Relaxed structures from a DFT study of interstitial Si near the interface of SiO2 on Si3N4

They can include metastable forms and reference structures, such as a clean host or a free molecule. Learned potentials proposed many of the starting structures, and made any amorphous part.

A periodic cell (H22N162O150Si195), relaxed in HSE06:
529
Lattice="11.3 11.3 0 -11.3 11.3 0 0.0291 0.0511 25.4063" pbc="T T T"
O -4.997 10.145 0.142
O 6.305 10.146 0.141
Si -4.435 8.625 0.245
Si 6.868 8.626 0.245
Si -8.084 9.73 0.306
Si 3.217 9.724 0.308
O -0.812 10.59 0.34
O 10.495 10.59 0.327
N 1.795 17.775 0.344
O -2.29 5.899 0.363
N 1.787 6.473 0.35
N -0.583 7.872 0.439
O -2.289 17.203 0.358
N -0.58 19.171 0.436
Si -1.669 2.257 0.7
Si -1.669 13.556 0.704
O 5.003 5.92 0.789
N -7.108 8.369 0.813
N 4.193 8.366 0.819
O 4.997 17.222 0.791
N 1.675 9.266 0.874
N 1.677 20.57 0.874
O -0.22 2.955 0.953
O -0.222 14.258 0.95
Si 1.151 2.032 1.066
N -7.522 11.145 1.088
N 3.779 11.145 1.081
Si 1.147 13.334 1.06
Si -5.165 16.096 1.078
Si 6.13 16.1 1.083
N -3.001 3.1 1.3
Si 3.481 3.837 1.327
Si -5.791 10.909 1.286
Si 5.509 10.912 1.282
N -3.007 14.396 1.292
Si 3.48 15.135 1.323
Si -1.292 6.618 1.412
Si -1.288 17.916 1.409
N -5.032 12.336 1.624
N 6.267 12.339 1.621
O -8.745 13.85 1.681
O 2.555 13.847 1.671
N -6.209 14.815 1.721
N 5.089 14.816 1.723
N -4.675 7.964 1.83
N 6.629 7.967 1.833
N 9.263 12.176 1.831
Si -0.68 11.133 1.894
Si 10.62 11.133 1.885
N -2.033 12.181 1.851
N -0.099 5.513 2.012
Si 1.522 6.137 1.972
N -0.091 16.811 1.999
Si 1.528 17.437 1.965
Si -3.528 12.9 2.081
Si 7.774 12.9 2.08
N 0.676 0.888 2.217
N 0.671 12.194 2.219
N 2.715 4.968 2.337
N 2.717 16.266 2.335
N -4.19 5.285 2.432
Si -6.269 8.416 2.376
Si 5.035 8.419 2.378
N -4.184 16.583 2.426
Si 1.302 9.192 2.57
Si 1.304 20.497 2.569
Si -5.783 13.459 2.722
Si 5.516 13.459 2.72
Si -3.267 3.896 2.809
N -6.097 10.055 2.801
N 5.201 10.061 2.799
Si -3.263 15.194 2.804
N -2.152 7.113 2.897
H -1.028 9.06 2.946
N -0.315 9.777 2.865
Si -7.545 11.021 2.882
Si 3.751 11.025 2.873
Si -3.9 18.221 2.95
N -2.146 18.4 2.901
H -1.027 20.358 2.942
N -0.317 21.075 2.852
Si -3.907 6.924 2.955
N 1.473 7.545 3.082
N 1.476 18.848 3.07
N 7.071 13.848 3.414
N -4.227 13.85 3.413
Si -0.316 15.916 3.448
Si -0.326 4.62 3.465
H 3.626 6.893 3.476
N -8.919 10.186 3.507
N 2.377 10.191 3.493
H 3.622 18.186 3.469
N -6.994 12.565 3.629
N 4.297 12.572 3.623
N 0.871 3.426 3.742
N -6.897 7.483 3.689
N 4.411 7.487 3.692
N 0.88 14.724 3.737
N -1.803 15.143 3.728
Si 0.704 1.695 3.829
N -1.815 3.848 3.75
Si 2.377 4.238 3.843
Si 0.707 12.995 3.832
Si 2.381 15.542 3.847
H -1.572 1.886 4.109
H -1.594 13.067 4.114
N -0.84 1.282 4.448
Si -1.65 6.722 4.532
N -0.81 12.567 4.496
Si -1.64 18.006 4.538
N -0.146 5.996 4.649
N -4.481 7.38 4.579
N 6.836 7.355 4.579
N -0.13 17.293 4.637
N 2.413 5.662 4.73
Si 1.339 6.912 4.727
N 2.424 16.973 4.721
Si 1.346 18.221 4.713
N -9.342 12.443 4.898
N 1.955 12.429 4.899
N 3.435 3.521 4.979
N 3.416 14.821 5.005
N -2.871 5.563 5.105
Si -9.41 10.719 5.092
Si 1.903 10.7 5.09
Si -7.776 13.159 5.098
Si 3.511 13.157 5.096
N -2.84 16.836 5.135
Si -6.06 7.197 5.159
Si 5.254 7.194 5.157
H -3.88 13.763 5.192
H 7.394 13.777 5.197
Si -2.245 15.296 5.45
Si -2.288 4.031 5.466
N 0.368 10.378 5.728
N 0.324 21.71 5.666
N -2.044 7.784 5.84
Si -0.95 11.591 5.834
Si 10.277 11.599 5.773
N -2.033 19.07 5.846
Si -3.522 6.851 5.922
N -3.229 13.999 5.949
Si -3.508 18.131 5.926
Si 3.312 4.976 5.953
N 4.869 5.658 6.022
H 5.627 10.735 6.02
N 8.03 14.03 5.963
Si 3.301 16.293 5.959
N 4.866 16.953 6.028
N 1.852 7.677 6.221
N 3.096 10.105 6.19
N -8.227 10.15 6.228
N 1.855 19.01 6.195
N -2.339 10.696 6.304
N 8.914 10.671 6.266
H -0.384 16.226 6.333
H -0.492 5.031 6.395
H -5.748 10.665 6.431
N -6.238 8.271 6.548
N 5.08 8.273 6.542
N -1.064 15.534 6.623
N -1.164 4.329 6.678
N -7.12 12.833 6.675
N 4.177 12.785 6.657
Si -7.946 8.532 6.778
Si 3.366 8.49 6.783
Si 4.416 11.06 6.776
Si -1.997 9.082 6.896
Si -2.01 20.376 6.89
Si -7.021 11.134 6.968
N -0.581 0.838 7.313
N 2.285 5.134 7.362
N -4.307 6.55 7.397
Si 0.414 10.59 7.447
N -0.465 12.112 7.37
N 2.257 16.496 7.353
Si -5.502 16.554 7.429
N -4.297 17.84 7.397
Si 0.351 21.934 7.372
Si -3.822 13.777 7.536
Si 5.777 16.562 7.452
Si 7.445 13.778 7.551
N -5.228 14.828 7.636
Si 1.829 6.75 7.736
N 7.689 9.149 7.73
N -3.604 9.162 7.726
Si 7.972 10.882 7.739
N 6.031 14.816 7.694
Si 1.821 18.118 7.729
Si -4.973 8.14 7.844
Si -3.308 10.892 7.754
Si 6.326 8.121 7.857
N 6.769 12.148 7.896
N -4.496 12.162 7.915
N -0.545 20.583 7.946
N -0.548 9.244 7.964
N -9.675 11.507 8.132
Si -6.622 13.843 8.081
Si 4.641 13.78 8.059
Si -0.994 15.045 8.222
N 0.567 3.148 8.257
Si -1.071 3.782 8.253
N 3.196 7.62 8.298
N 1.696 11.413 8.309
N 0.646 14.418 8.285
N 3.157 19.018 8.311
Si 0.519 1.486 8.403
N 4.393 10.609 8.448
N -2.389 2.691 8.492
Si 0.618 12.749 8.484
N -2.35 13.995 8.476
Si 1.948 4.038 8.622
Si 1.968 15.4 8.619
N -7.09 10.854 8.695
N 4.919 5.499 8.856
N 0.534 6.852 8.903
N -8.039 14.368 8.874
N 3.297 14.458 8.854
N 4.894 16.878 8.864
N 0.585 18.266 8.938
N -2.41 11.158 9.193
N 8.852 11.152 9.183
Si 5.637 11.576 9.182
Si -5.636 11.675 9.228
Si 0.207 8.499 9.287
Si 2.821 10.558 9.313
Si 0.239 19.916 9.3
Si 4.316 6.97 9.447
Si -7.003 7.067 9.428
Si -8.713 10.978 9.427
N 5.64 8.093 9.48
N -5.679 8.183 9.455
N -1.119 4.813 9.627
Si 9.396 12.74 9.57
Si -1.89 12.761 9.575
N -1.023 16.114 9.567
H -5.999 16.238 9.608
H 5.252 16.327 9.634
N 4.927 13.008 9.676
N -6.199 13.162 9.703
N 1.724 9.272 9.762
N 1.688 20.859 9.865
N -0.224 1.254 9.96
N -0.224 12.604 9.997
H -1.928 16.237 9.996
H -1.896 4.647 10.249
N 1.697 4.792 10.163
Si 0.224 5.684 10.207
N 1.752 16.169 10.158
Si 0.268 17.044 10.192
N 6.449 10.616 10.293
N -4.832 10.662 10.298
Si -7.732 13.591 10.412
Si 3.568 13.825 10.437
Si -3.25 11.186 10.672
Si 8.023 11.182 10.675
N -8.898 12.299 10.66
Si -5.43 9.16 10.85
N -0.375 8.704 10.919
Si 5.883 9.095 10.863
N -0.397 19.993 10.887
N 3.849 6.462 11.031
N -2.878 12.888 10.962
N 8.423 12.883 10.959
N 3.868 17.896 11.027
H -2.486 18.333 11.016
H -2.498 7.094 11.072
N 2.252 12.922 11.14
Si 2.922 4.995 11.338
Si 2.972 16.432 11.341
Si 0.644 0.87 11.365
Si 1.237 9.151 11.397
Si 0.619 12.432 11.427
Si 3.109 11.378 11.464
Si 1.166 20.532 11.463
N -7.621 14.765 11.71
N 3.878 15 11.656
N -0.131 6.248 11.829
Si -1.312 7.553 11.803
N -0.117 17.561 11.823
Si -1.32 18.84 11.756
O -4.255 8.764 11.938
O 7.069 8.751 11.945
N 4.485 9.099 11.912
N -6.824 9.221 11.921
N 1.354 10.777 12.119
N -2.605 10.778 12.235
N 8.709 10.772 12.217
Si 3.779 7.593 12.335
Si -7.533 7.698 12.333
N -10.359 10.694 12.271
N 2.044 8 12.435
N 2.035 19.353 12.415
Si -2.273 12.491 12.485
Si 9.08 12.485 12.468
N -0.516 1.617 12.577
N -0.583 12.918 12.627
O 2.226 5.385 12.764
O 2.25 16.763 12.769
Si 1.154 6.579 12.932
Si 1.154 17.945 12.931
Si -3.866 9.961 13.013
Si 7.439 9.969 13.009
N -5.209 11.09 13.046
N 6.112 11.105 13.017
O -5.684 16.037 12.96
O 5.724 16.096 12.989
Si 4.531 10.376 13.234
Si -6.687 10.278 13.327
Si -6.779 14.849 13.264
Si 4.605 14.925 13.252
N -1.662 19.453 13.309
N -1.652 8.16 13.364
O -8.047 11.138 13.528
H -1.139 20.307 13.47
O 8.058 12.988 13.644
O -5.914 13.55 13.617
O 5.422 13.586 13.576
H -0.956 8.83 13.673
O -3.278 12.973 13.679
N 4.629 7.015 13.773
N -6.634 7.098 13.766
Si -9.61 10.762 13.795
O -3.823 6.811 13.944
Si 1.562 10.666 13.899
Si 6.529 12.482 13.93
Si -5.294 17.273 13.938
O -3.862 18.092 13.916
Si -5.261 6.033 13.961
Si -4.803 12.469 13.976
Si 0.103 1.903 14.124
O 3.125 10.843 14.087
O 1.205 14.341 14.146
O 1.168 3.105 14.199
Si 0.058 13.22 14.162
O 0.825 6.777 14.518
O 0.837 18.194 14.512
Si -2.863 19.266 14.515
O 3.582 3.751 14.616
Si -2.86 7.988 14.559
O 0.938 9.341 14.555
O 0.721 11.816 14.601
O -10.383 11.891 14.611
O 3.599 15.066 14.578
N -3.717 9.481 14.664
N 7.676 9.501 14.651
O 1.487 20.75 14.684
N 5.01 9.544 14.783
N -6.446 9.584 14.91
O -1.056 2.168 15.194
Si 4.515 8.001 15.192
O -1.051 13.594 15.245
Si -6.79 7.96 15.26
Si 2.228 3.305 15.421
O -5.108 5.23 15.37
Si 1.393 8.026 15.401
O 6.433 11.876 15.447
Si 2.248 14.586 15.378
O -5.098 16.49 15.35
O -4.903 11.859 15.488
Si 1.515 19.343 15.455
O 2.971 7.927 15.646
Si -5.006 10.22 15.643
Si 6.347 10.229 15.585
O 3.038 18.966 15.825
O -2.164 7.815 16.004
O -2.162 19.049 15.951
O -8.89 13.19 16.247
O 2.4 13.151 16.179
O 5.503 7.403 16.363
O -5.695 7.451 16.369
O 1.494 15.639 16.417
O 1.516 4.38 16.46
Si -5.022 17.314 16.733
Si -1.062 1.989 16.791
O -0.827 5.798 16.847
Si -4.985 6.03 16.759
Si -1.054 13.316 16.835
O -0.848 17.053 16.848
O 0.808 8.192 16.891
O 0.814 19.544 16.887
O 6.2 9.997 17.203
O 0.087 12.261 17.242
O 8.753 12.847 17.166
O -2.544 12.861 17.178
Si -2.023 18.094 17.24
O 0.085 0.968 17.267
Si -2.001 6.82 17.266
O -5.128 9.986 17.252
Si 1.694 12.183 17.332
Si 0.195 4.672 17.4
O -3.493 6.172 17.373
O 1.951 10.555 17.428
Si -9.611 12.203 17.372
Si 0.207 15.962 17.405
O -3.531 17.479 17.357
O -0.726 3.367 17.524
O -9.334 10.58 17.486
O -0.692 14.651 17.631
O -5.849 16.433 17.764
O 5.469 16.465 17.786
Si 1.221 9.234 18.079
Si 1.22 20.556 18.102
O -6.605 14.09 18.389
O 4.694 14.108 18.372
Si 7.978 13.101 18.548
Si -5.456 10.782 18.631
Si 5.855 10.779 18.582
Si -3.324 13.101 18.562
O -4.017 14.565 18.598
O 7.286 14.567 18.582
O -1.621 7.517 18.691
O -0.191 9.698 18.732
O 4.393 11.465 18.719
O -4.463 12.018 18.726
O 6.836 12.022 18.719
O -9.03 12.873 18.73
O 2.281 12.864 18.679
Si -5.496 15.216 18.745
Si 5.812 15.222 18.743
O -1.631 18.812 18.655
O -0.2 20.999 18.745
O -6.915 11.462 18.773
O 0.58 5.09 18.896
O 0.636 16.432 18.876
Si -7.468 12.943 19.139
Si 3.84 12.94 19.103
O 2.107 8.4 19.178
O 2.104 19.702 19.19
Si -1.32 20.143 19.545
Si -1.305 8.859 19.56
O -2.248 12.799 19.719
O 9.051 12.809 19.712
O -2.723 9.588 19.79
O 8.564 9.575 19.773
O -5.25 9.844 19.94
O 6.041 9.841 19.899
O 3.836 6.567 20.215
O -5.558 15.923 20.189
O 5.751 15.912 20.195
O 3.846 17.867 20.217
Si 0.732 4.971 20.495
Si 2.503 7.473 20.469
Si 0.749 16.279 20.48
Si 2.513 18.774 20.476
O 1.836 3.814 20.725
O -7.383 13.41 20.68
O 3.906 13.395 20.651
O 1.838 15.107 20.706
Si 7.364 9.844 20.841
O 1.31 6.443 20.91
Si -3.919 9.845 20.867
O 1.325 17.741 20.924
Si 4.836 5.613 21.086
O -0.676 8.767 21.064
Si 4.841 16.906 21.087
O -0.701 20.042 21.055
Si 8.965 12.288 21.239
O -0.649 4.545 21.287
Si -2.329 12.297 21.253
O -0.64 15.85 21.262
Si 3.127 3.245 21.512
O -3.626 11.326 21.51
O 7.66 11.324 21.484
Si 3.127 14.532 21.493
O -1.056 11.377 21.625
O 10.231 11.357 21.609
O 2.862 8.461 21.713
O 2.876 19.761 21.719
O 3.986 4.544 21.964
O -5.507 6.525 21.988
O 5.786 6.533 21.987
O -4.031 8.706 22.013
O 7.248 8.715 21.998
O -2.339 13.719 22.031
O 8.961 13.702 22.036
O 3.986 15.83 21.952
Si -0.469 21.254 22.137
Si -0.456 9.974 22.153
O -10.191 10.26 22.367
O 1.12 10.277 22.39
Si -1.256 14.866 22.44
Si -1.263 3.55 22.455
O -8.647 13.764 22.818
O 2.65 13.756 22.802
Si -4.491 7.4 22.878
Si 6.803 7.41 22.873
O -0.02 2.687 22.997
Si -9.118 9.207 22.963
Si 2.183 9.204 22.966
O -0.019 13.997 22.985
O -3.211 6.486 23.283
O -3.214 17.799 23.277
O -1.17 9.473 23.509
O -1.173 20.761 23.501
Si 1.4 2.944 23.683
O -1.978 4.327 23.686
Si 1.402 14.244 23.671
O -1.968 15.647 23.671
O 1.454 15.921 23.744
O 1.447 4.622 23.753
O 1.269 8.145 23.792
O 1.272 19.447 23.793
O 3.67 6.548 24.016
O 3.676 17.846 24.009
O -8.086 9.828 24.062
O 3.222 9.814 24.064
Si -2.969 5.362 24.437
N -5.19 7.785 24.395
N 6.109 7.789 24.395
Si -2.966 16.672 24.428
Si 2.534 5.506 24.586
Si 2.539 16.805 24.579
H -1.757 13.118 24.739
H 9.54 13.129 24.733
O 1.493 1.894 24.913
O 1.487 13.197 24.906
O -4.377 4.764 25.022
O -4.372 16.067 25.015
Si -6.596 7.165 25.136
Si 4.705 7.165 25.139
Si -1.346 9.271 25.096
Si -1.343 20.57 25.09
O 3.349 4.239 25.187
O 3.351 15.539 25.183
Si 1.07 7.99 25.383
O -2.862 8.882 25.358
O 8.441 8.884 25.36
Si 1.074 19.293 25.383
